First-principles data

tetragonal hafnium orthosilicate [I4_1/amd], cerium replacing hafnium (Ce_{Hf}); DD-RSH-CAM (remark: less sure for a partly filled d or f shell; the carriers may be the host's own; a charge may not be stable; not checked against measurements); (1-/2-) level relative to the valence band maximum: 8.44 eV; (1-/2-) level's depth below the conduction band minimum: 0.45 eV
HZO [Pc], complex formed by silicon replacing hafnium and an oxygen vacancy defect (Si_{Hf}–Vac_{O}), polar orthorhombic phase, Hf and Zr in alternate (001) planes, charge -1, spin 1/2, on the O site with 2 Hf and 1 Zr at a mean 2.11 Å, about C1 symmetry, nucleus: O with 2 Zr at 2.05 to 2.13 Å and 1 Hf at 2.09 Å, 3.04 Å from the atom with the most spin; HSE; isotropic hyperfine parameter a for ¹⁷O: -9.43 MHz; electron–nuclear dipolar coupling constant T for ¹⁷O (A∥ = A_iso + 2T): -1.18 MHz; nuclear quadrupole coupling constant of ¹⁷O: 1.58 MHz; quadrupole asymmetry parameter: 0.72; ∫(ρ↑ − ρ↓) dV over the atom's Voronoi cell: 0.019 electrons; atomic s spin population ρ_s (PAW sphere): 0.001 electrons
the gas-phase protolysis Rh(CH2CHCH2)(CO)2 + PH3 → Rh(PH2)(CO)2 + CH3CHCH2; transition-state theory with Eckart tunneling on r2SCAN-D4//ωB97X-D3(BJ) (remark: the same calculation in ωB97M-V missed its lab check on rates); log10 k_HPL at 100 °C (k in cm³/molecule/s): -24.0; log10 k_HPL at 200 °C (k in cm³/molecule/s): -21.8; log10 k_HPL at 300 °C (k in cm³/molecule/s): -20.3; log10 k_HPL at 400 °C (k in cm³/molecule/s): -19.3
Al(CH3)Cl(ads) → AlCl(ads) + CH3(ads) on η2-phase CuAl(001), Al/Cu-terminated, Miller indices referred to axes b < c < a; optB88-vdW//rev-vdW-DF2 (remark: the same calculation in rev-vdW-DF2 missed its lab check); activation energy (E_a) relative to the adsorbed reactant state: 0.65 eV
reaction Ir(Me-amd)(CO)* → Ir(Me-amd)* + CO* on Si-terminated IrSi(011) (axes b < a < c) precovered with 15.3 Si per nm², 1.57 nm² cell, Me-amd: N,N'-dimethylacetamidinate; optB88-vdW//rev-vdW-DF2 (remark: this method puts whole depositions too far uphill; the surface itself rearranges; the layer rearranges into a higher form than its reference, and a lower one may exist; the layer is metastable); surface reaction energy ΔE, each adsorbate in its own cell: 0.06 eV
monoclinic ZrO2 [P21/c], C on O's site next to La on Zr's site, charge 0, spin 1/2, on the O site with 4 Zr at a mean 2.21 Å, about C1 symmetry, nucleus: Zr with 6 O at 2.03 to 2.22 Å and 1 C at 2.54 Å, 2.54 Å from the atom with the most spin; r2SCAN on HSE06 geometries (remark: the isotropic part is numerically unsure by about 3 MHz; the isotropic part lacks core polarization; in a test radical the isotropic part was over 25% off the all-electron value); ⁹¹Zr isotropic hyperfine coupling constant: -45.9 MHz
bare (0001)-oriented slab of hexagonal La2O3, F atom (bonded to 3 La of the surface; F-surface La 2.46 to 2.59 Å) of reacted XeF2 (split into Xe (on La) and 2 × F (on La)), adsorbed at a surface density of 0.83 × 10¹⁴ per cm²; PBEsol ΔSCF on r2SCAN+rVV10 geometries (remark: not checked against measurements; other products may be lower; a little less sure, as it converged slowly); F 1s XPS chemical shift referenced to the F atom bonded to Xe in the free XeF2 molecule: -2.40 eV
InGaZnO4 (amorphous, quench rate = 3 K/ps), In atom (neighbours O at 2.11, 2.13, 2.17, 2.20, 2.28 and 2.44 Å; nearest metal Zn at 3.05 Å; 2.27 Å from the defect) at an O vacancy (charge +2; the missing O was bonded to 2 In and 2 Zn; nearest metals Zn at 2.1 Å, In at 2.2 Å, In at 2.3 Å, Zn at 2.5 Å and Ga at 2.7 Å); r2SCAN ΔSCF (remark: not checked against measurements; a learned potential made the glass; includes a lasting rearrangement of the glass; without the cell's charged background, about 0.2 eV higher per unit of positive charge); core-electron binding energy shift ΔCEBE of In 3d from the In mean in the defect-free film: 0.04 eV
clean (10-10)-oriented GaN surface, Cl atom (bonded to Ga of the surface) of reacted SiHCl3 (split into Cl2HSi (on Ga and N) and Cl (on Ga)), adsorbed at a surface density of 1.01 × 10¹⁴ per cm²; r2SCAN ΔSCF on r2SCAN+rVV10 geometries (remark: its lab check passed, but had no case like this; other products may be lower); Cl 2p3/2 binding energy (referenced to the vacuum level of the adsorbate-free surface, calibrated to one measured line): 203.50 eV
AlSb (space group F-43m) doped with 5.4×10²⁰ cm⁻³ Ge occupying 3.12% of the Sb sublattice, without spin-orbit coupling, r2SCAN+rVV10 cell size and shape kept as before doping, periodically spaced neutral dopants; HSE06 on r2SCAN geometries (remark: not checked against measurements); hole–dopant scattering potential (rms matrix element × cell volume) for states 0.51 Å⁻¹ apart and 0.21 eV from the band edge: 39 eV Å³
non-crystalline GeSe2, reaction Se-Se + H2S → Se-SH + H-Se of one molecule with one Se-Se bond, minimum over the sampled bonds of this type; rev-vdW-DF2 on r2SCAN+rVV10 geometries (remark: barely checked against measurements; a learned potential made the glass; probably about 0.2 eV too low, to judge by coupled cluster on molecules; a higher saddle may lie on the way); saddle-point energy (isolated molecule + pristine glass taken as zero): 0.60 eV
amorphous Ga-Zn-O with Ga:Zn = 2:1, O atom (bonded to 2 Ga and 2 Zn; 3.74 Å from the defect) at an O vacancy holding one H (charge +1; as H on metal; the missing O was bonded to 2 Ga and 1 Zn; nearest metals Ga at 1.7 Å, Zn at 1.8 Å, Ga at 3.0 Å, Zn at 3.3 Å and Ga at 3.5 Å); LAK on r2SCAN geometries (remark: such values missed their lab check; a learned potential made the glass); nuclear quadrupole coupling constant C_Q of ¹⁷O: -2.44 MHz